Calculated properties

Task: estimate the HISS result for a sheet of SbS2 (C2/m) (2 layers) (remark: doubtful).
Answer: electron affinity 3.6 eV